DFT results

| formula | space group | case | method | remark | result |
|---|---|---|---|---|---|
| Al5GaP6 | P31m, #157 | substitutional zinc on the aluminum site (Zn_Al) (site 1 of 2), site fraction 1/15 | r2SCAN meta-GGA | - | lattice constant a 6.676 Å; lattice constant c 6.369 Å; mean distance from the doped site to its 4 nearest neighbours 2.366 Å; change in volume per atom -0.185 % |
| Br4I2PdRb2 | I4/mmm, #139 | substitutional chlorine on the bromine site (Cl_Br), site fraction 1/16 | r2SCAN meta-GGA | - | lattice constant a 8.389 Å; lattice constant c 8.909 Å; mean distance from the doped site to its nearest neighbour 2.338 Å; change in volume per atom -0.559 % |
| GeMo2Si7W2 | P4mm, #99 | - | r2SCAN meta-GGA | - | lattice constant a 3.222 Å; lattice constant c 15.71 Å |
| Al2HfV | P4/mmm, #123 | - | r2SCAN meta-GGA | - | lattice constant a 3.971 Å; lattice constant c 4.153 Å |
| Ge2N4Si | P21/m, #11 | substitutional boron on the germanium site (B_Ge) (site 2 of 2), site fraction 1/8 | r2SCAN meta-GGA | - | lattice constant a 7.780 Å; lattice constant b 2.976 Å; lattice constant c 7.825 Å; mean distance from the doped site to its 4 nearest neighbours 1.616 Å; change in volume per atom -3.686 % |
| Cl2HTl | P21/m, #11 | - | r2SCAN+rVV10 | - | lattice constant a 4.743 Å; lattice constant b 4.500 Å; density 4.644 g/cm³; mean distance to the nearest neighbour 1.942 Å; β of the conventional cell 98.30 ° |
| MoSTe | Pnma, #62 | substitutional selenium on the sulfur site (Se_S), site fraction 1/8 | r2SCAN+D3(BJ) | - | lattice constant a 13.92 Å; lattice constant b 3.349 Å; lattice constant c 5.750 Å; mean distance from the doped site to its 3 nearest neighbours 2.522 Å; change in volume per atom 0.778 % |
| Ca2O3V | C2/m, #12 | - | HSE06 hybrid DFT | - | lattice constant a 5.665 Å; lattice constant b 3.297 Å; lattice constant c 7.877 Å |
| Ba2MnO4 | I4/mmm, #139 | substitutional rubidium on the barium site (Rb_Ba), site fraction 1/10 | r2SCAN meta-GGA | not the ground state | lattice constant a 3.925 Å; lattice constant c 13.27 Å; mean distance from the doped site to its 9 nearest neighbours 2.842 Å; change in volume per atom -0.165 % |
| Mg2Cd4SeTe5 | Pmm2 | Au substituting for Mg (site 2 of 2), 1 in 4 | r2SCAN meta-GGA | - | lattice constant a 4.520 Å; lattice constant b 4.523 Å; lattice constant c 19.57 Å; mean distance from the doped site to its 4 nearest neighbours 2.743 Å; change in volume per atom -0.807 % |
| Sn3Sr2Zn5 | Cmm2, #35 | - | r2SCAN meta-GGA | - | lattice constant a 6.326 Å; lattice constant b 6.338 Å; lattice constant c 11.59 Å |
| BaCuSi | P4/nmm, #129 | - | r2SCAN meta-GGA | - | lattice constant a 4.186 Å; lattice constant c 9.816 Å; density 4.420 g/cm³; mean distance to the nearest neighbour 2.705 Å; shortest distance between two atoms 2.383 Å |
| AgBr6Ca2Na | R3, #146 | - | r2SCAN meta-GGA | - | lattice constant a 7.275 Å; lattice constant c 19.91 Å |
| Al3As4Ga4P3 | R3m, #160 | - | r2SCAN meta-GGA | - | lattice constant a 3.948 Å; lattice constant c 67.67 Å |
| Ni3V2O8 | Cmce | Li substituting for V, 1 in 4 | r2SCAN meta-GGA | - | lattice constant a 5.733 Å; lattice constant b 11.39 Å; lattice constant c 8.223 Å; mean distance from the doped site to its 4 nearest neighbours 1.983 Å; change in volume per atom -2.004 % |
| AcCsTe2 | R-3m, #166 | - | r2SCAN meta-GGA | - | lattice constant a 4.908 Å; lattice constant c 26.88 Å |